Calculated properties

crystal  symmetry  method  cell volume per atom [Å3/atom]
PbSi3C2Ge2  Cmm2, no. 35  DFT-PBE  17.4
V2Ni2AgO8  P21/c  PBE+U  12.0